First-principles data

When the first intermediate in the aqueous cleavage of the Si-C bond of SiF3-C6H5 (a cluster model of a low-k film, as made or after a plasma) by F⁻ (3 further explicit waters, etchant at 1 mol/L, associative path; at this point: adduct) is calculated with B3LYP-D4/C-PCM, the Si-C distance (bond to the leaving group) is 1.869 Å. We ran TASK on interstitial hydrogen near the Al2O3/Ge(001) heterointerface (within amorphous Al2O3, 0.0 Å from interface 2 (Ge (001), lower face, against Al2O3), bonding to 1 O for Q = +1 and to 1 Ge for Q = -1) (remark: one site in one model; shallow levels aren't counted; its depth differs with its charge) and found that its stable charge with the Fermi level at the VBM of Ge is 1 e and its stable charge with the Fermi level at the CBM of Ge is -1 e. We ran r2SCAN on an O atom (bonded to 3 Ga; 2.70 Å from the defect) at interstitial H (charge -1; as H on metal; nearest metals Ga at 1.8 Å, In at 2.1 Å, Ga at 2.5 Å, Zn at 2.6 Å and Ga at 2.6 Å) in amorphous indium gallium zinc oxide with an atomic ratio of In:Ga:Zn = 1:3:2 (remark: not checked against measurements; a learned potential made the glass; usually not the lowest form at this charge; without the cell's charged background, about 0.2 eV higher per unit of positive charge; with the core hole its sign may differ) and found that its initial-state O 1s binding-energy shift (relative to its element's mean in the defect-free film) is 0.45 eV and its initial-state O 1s binding-energy shift (relative to the same atom without the defect) is -0.17 eV. When the reaction PH3(g) + Cl* → PH2* + HCl(g) (exchange with a surface group; the two bonds swap partners) at a surface Si atom on chlorine-covered (111) surface of silicon (simulation cell of area 1.15 nm²) is calculated with r2SCAN+rVV10 (remark: not checked against measurements), the adsorption energy before reaction (negative if bound) is -0.14 eV and the reaction energy (from the separated reactants to the separated products) is 0.48 eV. We ran r2SCAN on Cu diffusion along the symmetrical [1-10] tilt boundary (Σ = 3, (112) boundary plane) in face-centred cubic Ir (remark: this method missed its lab check; may depend on the cell's width) and found that its activation energy in the easiest direction minus the bulk's is -0.83 eV and its activation energy in the easiest direction minus the bulk's, plus the segregation energy is -1.05 eV. When the band of the Si-O stretch of OH bonded to Hf and Si (one mode per cell) at the reacting site after the step O-HfCl3* + tBuOH → O-HfCl2(OtBu)* + HCl (earlier: HfCl4 binds at O-H and loses Cl as HCl) on α-cristobalite SiO2(101) with 4.9 single silanols per nm² (1.6 nm² cell) is calculated with rev-vdW-DF2 (remark: not checked against measurements; the product may have lower forms), the infrared intensity (per cell, field normal to the surface) is 48 km/mol. When the reaction Ni(Me-amd)2* → Ni(Me-amd)* + Me-amd* on Al/Ni-terminated NiAl(110) precovered with 5.5 C2H5 per nm² (1.64 nm² cell, Me-amd: N,N'-dimethylacetamidinate) is calculated with rev-vdW-DF2 (remark: this method missed its lab check on clean surfaces' barriers; the layer rearranges into a lower form than its reference; the barrier may be far too high, as the path may not begin at the reactant's lowest pose; counts from the reactant's rearranged layer; the top may be too high, as its layer is in a higher form than the reactant's; the search may have missed a lower arrangement of the layer; the barrier may be far too high, as the top wasn't joined to the reactant; getting through the layer probably has a higher barrier; no saddle, as the path falls straight to the products), the energy of the proposed path's top above the adsorbed reactant is 1.00 eV. When SiH4(ads) → SiH3(ads) + H(ads) on Si-terminated RhSi(011), MnP structure with axes b < a < c, at an Cl precoverage of 8.8 nm⁻² (A = 1.58 nm²) is calculated with rev-vdW-DF2 (remark: not checked against measurements), the reaction energy (each species adsorbed separately) is -1.06 eV. When the TS for the homogeneous vapor-phase exchange of ligands that converts Al(CH3)2Cl and SiCl(CH3)3 into Al(CH3)Cl2 and Si(CH3)4 (singlet reaction channel) is calculated with ωB97X-D3(BJ), the Si-C distance (forming bond) is 2.55 Å and the Si-C Mayer bond order (forming bond) is 0.34. When a substitutional lithium impurity at the gallium site neighboring a substitutional magnesium impurity at the gallium site in GaN (gallium mononitride) (total spin moment of 1 μB in the 0 charge state and 2 μB in the -1 charge state, with a metastable structure in the -1 charge state) is calculated with HISS (remark: a lower electronic state was found; such values missed their lab check), the vertical photoionization energy (electron release from charge -1) is 1.96 eV and the vertical emission energy if radiative (hole capture at charge -1) is 2.10 eV. When the reaction SiHCl3(g) → SiCl3* + H* (dissociative adsorption; SiCl3 goes to the Sn atom and H to the Ge atom) at the two atoms of one dimer (bare Ge and bare Sn) on unpassivated, adsorbate-free Ge(001) surface, 2×1 (surface supercell of 2.56 nm²) is calculated with HSE06-D3(BJ)//r2SCAN+rVV10 (remark: not checked against measurements), the adsorption energy before reaction (negative if bound) is -0.62 eV and the reaction energy (from the separated reactants to the product) is -1.58 eV. We ran r2SCAN on S bound to a monovacancy in cubic Ta (elemental tantalum) in No. 229 (equilibrium vacancies, 1 bar H2S + 1 bar H2, compound formation excluded) (remark: not checked against measurements) and found that its log10 of the solubility in S atoms per host atom (100 °C) is -4.8, its log10 of the solubility in S atoms per host atom (400 °C) is -3.3 and its log10 of the solubility in S atoms per host atom (800 °C) is -2.4. We ran PBEsol ΔSCF on r2SCAN+rVV10 geometries on a surface O atom (bonded to Zn, and to Cl of the adsorbate; accepting an H bond from O; 0.7 Å above the adsorbate-free surface's top heavy atom) beside reacted Cl2 (split into Cl (on Zn) and Cl (on O and Zn)) on hydroxyl-terminated wurtzite ZnO(0001) with bridging OH at a surface density of 5.6 nm⁻² (coverage 0.92 × 10¹⁴ cm⁻²) (remark: its lab check passed, but had no case like this; the slab has an unscreened polarization field; the slab's own field lowers the top's lines by roughly 0.2 eV against the substrate's; other products may be lower; less sure, as electrons probably drifted into a level that the hole pulls down) and found that its core-level O 1s binding energy (from the vacuum level of the adsorbate-free surface, calibrated to one measured line) is 534.63 eV and its core-level O 1s binding-energy shift (relative to the substrate's own line) is 1.11 eV. When a Hf atom (bonded to 4 N, and to N of the surface) of intact adsorbed Hf(NMe2)4 on bare (10-10) face of beta-Si3N4 (coverage 0.76 × 10¹⁴ cm⁻²) is calculated with r2SCAN ΔSCF on r2SCAN+rVV10 geometries (remark: not checked against measurements; at best metastable, as a reacted form is lower; a bond of the surface opens; less sure for a transition metal in a compound), the initial-state part of the Hf 4f7/2 shift (relative to Hf bonded to 4 N in gaseous Hf(NMe2)4) is 3.50 eV. We ran transition-state theory with Eckart tunneling on PW6B95-D3(BJ)//ωB97X-D3(BJ) on the ligand-exchange pathway from Rh(CH3)F5 + Al(CH3)3 to Rh(CH3)2F4 + Al(CH3)2F in the gas phase (remark: not checked against measurements; in ωB97M-V at 300 °C it's limited by collisions, so only an upper bound; a species has a lower, rearranged form; needs a change of spin, so may be far slower; a far lower saddle may exist; overstated, as the saddle lies below the reactants; the pair may be trapped as a complex; a path in another spin may be far faster; a species is a high-lying quartet, not what would really form) and found that its log10 of the rate constant in cm³ molecule⁻¹ s⁻¹ (100 °C, quartet path, high-pressure limit) is -9.5, its log10 of the rate constant in cm³ molecule⁻¹ s⁻¹ (200 °C, quartet path, high-pressure limit) is -9.5, its log10 of the rate constant in cm³ molecule⁻¹ s⁻¹ (300 °C, quartet path, high-pressure limit) is -9.4 and its log10 of the rate constant in cm³ molecule⁻¹ s⁻¹ (400 °C, quartet path, high-pressure limit) is -9.4. We ran r2SCAN+rVV10 on a wurtzite-type Al0.86B0.14N(0001) capacitor with Si-terminated NiSi2(111) electrodes at zero bias (8 cation planes thick, ordered alloy with zigzag chains of the rarer cation, fluorite-type NiSi2 strained to fit the film, abrupt single-domain model, at the interface that the polarization points toward) (remark: not checked against measurements; the electrode is strained by up to 5.8%; an electrode reconstructed) and found that its areal density of contacts from the film's Al to the electrode's Si is 9.0 per nm², its shortest length of contacts from the film's Al to the electrode's Si is 2.43 Å, its mean length of contacts from the film's Al to the electrode's Si is 2.54 Å, its areal density of contacts from the film's Al to the electrode's Ni is 5.4 per nm², its shortest length of contacts from the film's Al to the electrode's Ni is 2.71 Å and its mean length of contacts from the film's Al to the electrode's Ni is 2.77 Å.